{"formula": "Zr2WV3", "sg": "R-3m", "xc": "rev-vdW-DF2", "near-Fermi-level density of states (DOS, window half-width ≈ 0.2 eV) [states/eV per atom]": 1.542}
{"formula": "TaAu", "sg": "Cmcm", "case": "on the lattice of TaPt", "xc": "r2SCAN+rVV10", "near-Fermi-level density of states (DOS, window half-width ≈ 0.2 eV) [states/eV per atom]": 0.831, "average vF [10⁵ m/s]": 3.947}
{"formula": "AgAuY", "sg": "#63", "xc": "r2SCAN", "near-Fermi-level density of states (DOS, window half-width ≈ 0.2 eV) [states/eV per atom]": 0.559, "orientationally averaged unscreened plasma frequency [eV]": 4.498, "mean ρ0 × λ over crystal directions [10⁻¹⁶ Ω m²]": 14.85}
{"formula": "AgBaPdZn", "sg": "#160", "xc": "TPSS", "near-Fermi-level density of states (DOS, window half-width ≈ 0.2 eV) [states/eV per atom]": 0.434, "average vF [10⁵ m/s]": 5.605}
{"formula": "ScNb2Mn3", "sg": "P4/mmm", "case": "at 8 GPa", "xc": "LDA", "remark": "doubtful: the result may owe much to the strain of another method's geometry", "near-Fermi-level density of states (DOS, window half-width ≈ 0.2 eV) [states/eV per atom]": 1.102, "spin polarization around the Fermi energy [%]": -14.28, "largest local magnetic moment (spin contribution) [Bohr magnetons]": 0.309}
{"formula": "Cd4PdSr", "sg": "#187", "case": "in the SrPdAg4 lattice", "xc": "optB86b-vdW", "near-Fermi-level density of states (DOS, window half-width ≈ 0.2 eV) [states/eV per atom]": 0.520}
{"formula": "Y2TiRh3", "sg": "P4/mmm", "case": "on the lattice of Sc2TiRh3", "xc": "r2SCAN", "near-Fermi-level density of states (DOS, window half-width ≈ 0.2 eV) [states/eV per atom]": 0.662, "orientationally averaged unscreened plasma frequency [eV]": 4.510, "ħω_p,ab [eV]": 4.253, "c-axis Drude plasma frequency [eV]": 4.985, "mean ρ0 × λ over crystal directions [10⁻¹⁶ Ω m²]": 10.79, "basal-plane ρλ [10⁻¹⁶ Ω m²]": 12.01}
{"formula": "As2Fe3", "sg": "#164", "xc": "HSE06", "remark": "doubtful: the cell isn't fully relaxed", "near-Fermi-level density of states (DOS, window half-width ≈ 0.2 eV) [states/eV per atom]": 0.467, "spin polarization around the Fermi energy [%]": -42.28, "largest local magnetic moment (spin contribution) [Bohr magnetons]": 3.546}
{"formula": "Ge2Ir3Ni3Si", "sg": "#189", "xc": "SG4", "near-Fermi-level density of states (DOS, window half-width ≈ 0.2 eV) [states/eV per atom]": 0.561}
{"formula": "Ge4Sn", "sg": "#74", "case": "biaxial ε∥ = +2.4%, (100) plane", "xc": "vdW-DF-cx", "near-Fermi-level density of states (DOS, window half-width ≈ 0.2 eV) [states/eV per atom]": 0.077}
{"formula": "Al3In2N3P2", "sg": "#160", "case": "in the Ga2Al3N3P2 lattice", "xc": "r2SCAN", "near-Fermi-level density of states (DOS, window half-width ≈ 0.2 eV) [states/eV per atom]": 0.092}
{"formula": "Hf3NiRu2", "sg": "#123", "xc": "LDA", "near-Fermi-level density of states (DOS, window half-width ≈ 0.2 eV) [states/eV per atom]": 0.697}
{"formula": "Ti3Au", "sg": "P4/mmm", "case": "+1% biaxial strain in the (001) plane", "xc": "HSE12s", "near-Fermi-level density of states (DOS, window half-width ≈ 0.2 eV) [states/eV per atom]": 0.584, "average vF [10⁵ m/s]": 2.723, "E_strain [meV per atom]": 2.349, "avg. in-plane stress (+ = tension) [GPa]": 2.012}
{"formula": "AuMoZr2", "sg": "#225", "case": "biaxial ε∥ = +1%, (001) plane", "xc": "r2SCAN", "near-Fermi-level density of states (DOS, window half-width ≈ 0.2 eV) [states/eV per atom]": 0.776, "average vF [10⁵ m/s]": 4.150, "E_strain [meV per atom]": 2.072, "avg. in-plane stress (+ = tension) [GPa]": 1.808}
{"formula": "Al3InN3Sb", "sg": "#156", "xc": "PBEsol+D3(BJ)", "near-Fermi-level density of states (DOS, window half-width ≈ 0.2 eV) [states/eV per atom]": 0.159}
{"formula": "TaNb2W3", "sg": "Amm2", "xc": "r2SCAN+SOC", "near-Fermi-level density of states (DOS, window half-width ≈ 0.2 eV) [states/eV per atom]": 0.657}
{"formula": "HfSb2", "sg": "#129", "case": "shear strain of +6.75% between the [110] and [001] directions", "xc": "HISS+SOC", "near-Fermi-level density of states (DOS, window half-width ≈ 0.2 eV) [states/eV per atom]": 0.265, "E_strain [meV per atom]": 10.12, "τ [GPa]": 2.209}
{"formula": "AsCaPd2Si", "sg": "#107", "xc": "TM", "near-Fermi-level density of states (DOS, window half-width ≈ 0.2 eV) [states/eV per atom]": 0.493}
{"formula": "Mo3Nb4W", "sg": "#123", "xc": "r2SCAN", "near-Fermi-level density of states (DOS, window half-width ≈ 0.2 eV) [states/eV per atom]": 0.619}
{"formula": "AuHfMoZr", "sg": "#216", "xc": "AM05", "near-Fermi-level density of states (DOS, window half-width ≈ 0.2 eV) [states/eV per atom]": 0.787, "average vF [10⁵ m/s]": 4.189}
{"formula": "Co2Si2Zn", "sg": "#127", "xc": "HSE06", "near-Fermi-level density of states (DOS, window half-width ≈ 0.2 eV) [states/eV per atom]": 0.209}
{"formula": "CuHfRh2", "sg": "#225", "xc": "r2SCAN", "near-Fermi-level density of states (DOS, window half-width ≈ 0.2 eV) [states/eV per atom]": 0.771, "average vF [10⁵ m/s]": 3.241, "orientationally averaged unscreened plasma frequency [eV]": 4.574, "mean ρ0 × λ over crystal directions [10⁻¹⁶ Ω m²]": 10.49}
{"formula": "CoNdSi3", "sg": "#107", "xc": "PBEsol", "near-Fermi-level density of states (DOS, window half-width ≈ 0.2 eV) [states/eV per atom]": 1.152, "spin polarization around the Fermi energy [%]": 71.79, "largest local magnetic moment (spin contribution) [Bohr magnetons]": 3.096}
{"formula": "AgTi", "sg": "#187", "xc": "WC", "near-Fermi-level density of states (DOS, window half-width ≈ 0.2 eV) [states/eV per atom]": 0.776}